Simulation summary

Formula; Symmetry; System; Functional; Remark; Result
amorphous InGaZnO₄ (6.9 OH/nm²); -; etch step *Ga + *OH + HF(g) → *Ga-F + H2O(g) (HF turning OH into H2O, with its F going to Ga), 1.16 nm² cell; rev-vdW-DF2//r²SCAN+rVV10; "not checked against measurements; one patch of a glass that a learned potential made; the barrier may be largely the molecule's release from another site; the surface is metastable, as it has a lower form"; "activation barrier (from the adsorbed state) 0.27 eV; transition-state energy (relative to the separated reactants) -0.52 eV; reverse barrier (from the adsorbed products) 0.45 eV; overall barrier (largest rise from any state to a later one, desorption included) 0.61 eV"
aqueous-phase Si–O bond scission in the SiO₂ cluster model Si(OSiH₃)₃-OH by CH3COOH; -; 3 further explicit waters, etchant at 1 mol/L, associative path; B3LYP-D4/C-PCM; this method missed its lab check; Gibbs energy rise at 25 °C (between the two points that set ωB97M-V's barrier) 66.3 kJ/mol
OH-terminated amorphous TiO₂ (4.1 OH nm⁻²); -; "reaction O-[C3H9Si]* + HfCl4 → O-HfCl3* + [C3H9Si]Cl at a full inhibitor layer of (dimethylamino)trimethylsilane (bound by SiMe3(NMe2) + H* → SiC3H9* + C2H7N; 3.4 per nm²), 1.46 nm² cell"; r²SCAN+rVV10; "not checked against measurements; includes a rearrangement of the surface; one patch of a glass that a learned potential made"; reaction energy (from the separated reactants to the adsorbed products) -1.29 eV
clean Ru(0001); -; "(cyclopentadienyl)trimethoxohafnium adsorbed on a full inhibitor layer of aniline (bound by aniline → C6H6N* + ½ H2; 1.9 per nm²), 1.57 nm² cell"; transition-state theory on optB88-vdW//r²SCAN+rVV10; "not checked against measurements; with estimated vibrations"; "Arrhenius activation energy of molecular desorption (250 °C) 1.14 eV; log10 of the rate constant of molecular desorption in s⁻¹ (150 °C) 9.4; log10 of the rate constant of molecular desorption in s⁻¹ (250 °C) 12.1"
one Cu atom on free-standing pristine monolayer 1H-MoS2; -; -; RPBE on r²SCAN+rVV10 geometries; the same calculation in r2SCAN+rVV10 missed its lab check; "binding energy (at its deepest site, against the free atom, positive if bound) 0.78 eV; energy relative to the free atom (at the transition state for passing through) 3.70 eV"
Co–Ir pair (neutral atoms, isolated); -; lowest electronic state found, relative to the separate atoms; scalar-relativistic MP2; "not checked against measurements; lacks spin-orbit coupling, which matters here; less sure, as one determinant describes the pair poorly; far from CCSD(T), as second order isn't enough"; "interaction energy (1.5 Å apart) 6.692 eV; interaction energy (1.6 Å apart) 2.427 eV"
I in place of one Si atom 5.4 Å below the Si-terminated C49-TiSi2(021) surface; -; axes a < c < b; rev-vdW-DF2; the real surface would probably be partly covered by its own adatoms; "height of I above the clean surface's top atoms -5.31 Å; displacement of I from the lattice site 0.13 Å; distance from I to the nearest Ti 2.66 Å; distance from I to the nearest Si 2.73 Å; Bader charge of I -0.70 e; largest displacement of a host atom 0.72 Å"
C; Fd-3m; Ge on C's site next to O on C's site, in its lowest form at each charge; HSE; -; "lowest principal value of the elastic dipole (positive if it expands the crystal) (charge -1, Fermi level at the valence band top) 6.5 eV; middle principal value of the elastic dipole (positive if it expands the crystal) (charge -1, Fermi level at the valence band top) 48.3 eV; highest principal value of the elastic dipole (positive if it expands the crystal) (charge -1, Fermi level at the valence band top) 67.5 eV"
TiCl(OH)₃⁺ → OH⁺ + TiCl(OH)₂ (gas phase); -; -; ωB97M-V//ωB97X-D3(BJ); not checked against measurements; dissociation energy at 0 K 6.75 eV
gas-phase dissociation GaMe2(PH3) → GaMe(PH3) + CH3; -; -; B2GP-PLYP-D3(BJ)//ωB97X-D3(BJ); not checked against measurements; bond dissociation energy at 0 K 1.54 eV
Mn–Cu pair (neutral atoms, isolated); -; lowest electronic state found; scalar-relativistic r²SCAN; -; "highest occupied orbital energy (0.25 Å apart) -6.53 eV; highest occupied orbital energy (0.3 Å apart) -4.20 eV; highest occupied orbital energy (0.35 Å apart) -4.01 eV; highest occupied orbital energy (0.4 Å apart) -6.35 eV; highest occupied orbital energy (0.45 Å apart) -5.29 eV; highest occupied orbital energy (0.5 Å apart) -4.57 eV"
Sc_Ru in RuAl(100) (Al-terminated, site depth 1.3 Å); -; -; r²SCAN+rVV10 on rescaled rev-vdW-DF2 geometries; the same calculation in rev-vdW-DF2 missed its lab check on pure metals; "substitution energy (Sc taken from solid Sc, Ru returned to solid Ru) 1.17 eV; segregation energy (from the like site 4.3 Å deep, negative if this site is favored) 0.87 eV"
OH-terminated amorphous Al₂O₃ (7.2 OH nm⁻²); -; "reaction [C5H7O2]* + Mo(NtBu)2(NMe2)2 → NMe2* + [C5H7O2]Mo(NtBu)2(NMe2) (Mo(NtBu)2(NMe2)2 = bis(tert-butylimido)bis(dimethylamido)molybdenum) at a full inhibitor layer of acetylacetone (enol) (bound by Hacac + OH* → C5H7O2* + H2O; 3.6 per nm²), 1.11 nm² cell"; optB88-vdW//r²SCAN+rVV10; "not checked against measurements; a lower path may exist; from a constrained structure, not a true saddle; one patch of a glass that a learned potential made; the slab has a lower form"; transition-state energy (relative to the separated reactants) 5.11 eV
amorphous SiO2 with 4.1 OH per nm²; -; "reaction W(CO)6 → W(CO)5* + CO at a full inhibitor layer of (dimethylamino)trimethylsilane (bound by SiMe3(NMe2) + H* → SiC3H9* + C2H7N; 2.8 per nm²), 1.45 nm² cell"; r²SCAN+rVV10; "an unconfirmed saddle; one patch of a glass that a learned potential made; the slab has a lower form"; "reacting W-O distance at the transition state 3.73 Å; reacting W-C distance at the transition state 3.86 Å"
Si; -; substitutional Al dopant (Al_Si), charge -1, Td symmetry, atom: the defect's Al, with 4 Si as neighbours; r²SCAN; -; "single-atom (Einstein) wavenumber (stiffest axis, with all other atoms held) 345 cm-1; single-atom (Einstein) wavenumber (middle axis, with all other atoms held) 345 cm-1; single-atom (Einstein) wavenumber (softest axis, with all other atoms held) 341 cm-1; single-atom (Einstein) wavenumber (stiffest axis, with all other atoms held, 64-site cell, one k-point) 352 cm-1"
B1-phase AlN with Sc occupying 25% of cation sites; -; stress-free, one quasi-random Al36Sc12N48 cell; HSE06 on r²SCAN+rVV10 geometries; not checked against measurements; "highest filled level relative to the wurtzite phase's (aligned at the anions) 1.10 eV; lowest empty level relative to the wurtzite phase's (aligned at the anions) -0.68 eV"
amorphous HfO2 with 6.7 OH per nm²; -; reaction OH* + AcOH → OAc* + H2O (AcOH = acetic acid), 1.19 nm² cell, gas at 10 Pa; transition-state theory on ωB97M-V//r²SCAN+rVV10; "not checked against measurements; one patch of a glass that a learned potential made; with estimated vibrations"; "Arrhenius activation energy of desorption of the gaseous product (250 °C) 0.37 eV; log10 of the rate constant of desorption of the gaseous product in s⁻¹ (250 °C) 12.4"
Cu; Fm3̄m; Al-S complex formed by replacing two Cu atoms with one Al and one S, 108-site supercell, 3.72 Å apart, on lattice sites 3.57 Å apart, sharing 4 host neighbours; RPBE on rescaled r²SCAN geometries; the same calculation in r2SCAN missed its lab check on indium's pairs in Cu and Ag; binding energy (positive if they attract) 0.010 eV
reaction Al(CH3)(Cp)* → Al(Cp)* + CH3* on Al/Ir-terminated IrAl(110); -; -; harmonic transition-state theory on RPBE//rev-vdW-DF2; -; "log10 of the forward rate constant in s⁻¹ (200 °C) -4.6; log10 of the forward rate constant in s⁻¹ (300 °C) -1.6; log10 of the forward rate constant in s⁻¹ (400 °C) 0.6; log10 of the backward rate constant in s⁻¹ (300 °C, per site at unit coverages) -3.9"
β-Si₃N₄(0001) with surface group densities of 6.0 nm⁻² (OH) and 6.0 nm⁻² (NH); -; reaction O-H* + Ru(PhEt)(Et-chd) → O-Ru(PhEt)(Et-chd·H)* (Ru(PhEt)(Et-chd) = (1-ethyl-1,4-cyclohexadiene)(ethylbenzene)ruthenium), 1.50 nm² cell, gas at 10 Pa; transition-state theory on optB88-vdW//r²SCAN+rVV10; "r2SCAN+rVV10 missed its lab check on sticking probabilities; a lower path may exist; the slab has a lower form"; "Arrhenius activation energy of the reaction from the adsorbed state (250 °C) 0.98 eV; log10 of the rate constant of the reaction from the adsorbed state in s⁻¹ (250 °C) 2.7; log10 of the reverse rate constant in s⁻¹ (250 °C) 9.2; log10 of the forward rate per site in s⁻¹, ignoring the reverse reaction (250 °C) -2.6"
tBuCOOH adsorbed on 4H-SiC(0001), with one OH on each top Si atom; -; coverage 1.02 per nm², intact; r²SCAN+rVV10; "not checked against measurements; an idealized termination"; adsorption energy (negative if bound) -0.76 eV
amorphous In-Ga-Zn-O (In:Ga:Zn = 2:2:1); -; Ga atom (bonded to 4 O at 1.79 to 1.88 Å), defect-free, quenched sample 4; r²SCAN with semicore states; "such values missed their lab check; a learned potential made the glass; the sign means little, as η is near 1"; quadrupole coupling C_Q of ⁷¹Ga -18.3 MHz
gas-phase dissociative attachment (e + CH₂FCF₂ → CH₂F⁻ + CF₂); -; parent molecule: 1,1,2-trifluoroethyl radical; ωB97M-V//ωB97X-D3(BJ); not checked against measurements; thermochemical threshold energy at 0 K 2.12 eV
amorphous In-Ga-Zn oxide (In:Ga:Zn = 2:1:1); -; "O atom (bonded to 2 In and 2 Zn; 3.17 Å from the defect) at an O vacancy holding one H (charge +1; as H on metal; the missing O was bonded to 2 In and 2 Zn; nearest metals Zn at 2.0 Å, In at 2.2 Å, In at 2.2 Å, Zn at 2.5 Å and Zn at 3.5 Å)"; LAK on r²SCAN geometries; "such values missed their lab check; a learned potential made the glass"; quadrupole coupling C_Q of ¹⁷O 1.12 MHz
gas-phase reaction Al(iPr-amd)I2 → Al(CH3CH(CH3)NC(CH3)NCHCH3)I2 + CH3; -; iPr-amd: N,N'-diisopropylacetamidinate; r²SCAN+rVV10//PBE0-D3(BJ); not checked against measurements; reaction enthalpy at 298 K 289.1 kJ/mol
zinc-blende GeSi; F-43m; W on Ge's site, ordered model, neutral, 2 unpaired electrons, 1e20 defects/cm³; HSE06 (partly with r²SCAN force constants) + T-matrix and Boltzmann transport; "the same calculation in r2SCAN missed its lab check; leaves out scattering by the defect's spin or reorientation; from a small supercell, whose images affect the defect strongly; the real, disordered material conducts heat much less well"; "lattice thermal conductivity at 300 K (free paths limited by boundaries to 20 nm) 7.53 W/(m K); lattice thermal conductivity at 300 K (free paths limited by boundaries to 100 nm) 14.5 W/(m K); lattice thermal conductivity at 300 K (free paths limited by boundaries to 1000 nm) 24.0 W/(m K)"
amorphous In-Ga-Zn-O (In:Ga:Zn = 4:2:3); -; "Ga atom (neighbours O at 1.80, 1.80 and 1.86 Å; nearest metal Ga at 3.04 Å; 1.74 Å from the defect) at an O vacancy (charge +1; the missing O was bonded to 2 In and 1 Ga; nearest metals Ga at 1.7 Å, In at 2.0 Å, In at 2.1 Å, In at 3.1 Å and Ga at 3.2 Å)"; LAK on r²SCAN geometries; "not checked against measurements; a learned potential made the glass; the isotropic part lacks core polarization; this form is never the stable one in HSE06"; "isotropic ⁶⁹Ga hyperfine coupling 567 MHz; principal ⁶⁹Ga hyperfine value (smallest in size) 530 MHz; principal ⁶⁹Ga hyperfine value (middle in size) 532 MHz; principal ⁶⁹Ga hyperfine value (largest in size) 638 MHz"
an extra F atom in amorphous Ti35Si22N43; -; in one cell, at the highest saddle of the easiest endless path, with nearby atoms Si 1.76, Ti 1.98, N 2.30 Å away, without zero-point energy; r²SCAN; "not checked against measurements; for H in metallic glasses such barriers are mostly above the measured ones; a learned potential made the glass"; activation energy of permeation (per atom, from F2 gas) -1.99 eV
Ta-terminated rock-salt TaN(111) / hcp Ru(0001) junction; -; listed from the bottom up, matched at 3:4 surface cells, strained by up to 0.2%, each crystal's close-packed rows turned from the last one's by 30°; r²SCAN; "this method missed its lab check; an idealized interface"; work of adhesion (between the lower TaN and the upper Ru) 5.83 J/m²
Ga-doped wurtzite Al₀.₇₅Sc₀.₂₅N with Ga on 16.7% of cation sites; -; (0001) film at +2% biaxial strain, one quasi-random Al28Sc12Ga8N48 cell, single domain; LDA; not checked against measurements; "piezoelectric constant e33 2.88 C/m²; piezoelectric constant e31 -0.67 C/m²; piezoelectric constant e15 -0.19 C/m²; piezoelectric constant e31,f of a clamped film -2.53 C/m²"
gaseous ScCl; -; name: scandium monochloride; ωB97X-D3(BJ); a ground state's spin is unsure; "Hirshfeld charge on the Sc atom 0.28 e; Hirshfeld charge on the Cl atom -0.28 e"
the gas-phase reaction AsMe2(iPr) → AsMe2 + iPr; -; -; a collision-limit estimate on r²SCAN-D4//PBE0-D3(BJ); not checked against measurements; "log10 of an upper bound on the high-pressure rate constant in s⁻¹ (200 °C) -4.5; log10 of an upper bound on the high-pressure rate constant in s⁻¹ (300 °C) -0.3; log10 of an upper bound on the high-pressure rate constant in s⁻¹ (400 °C) 2.7"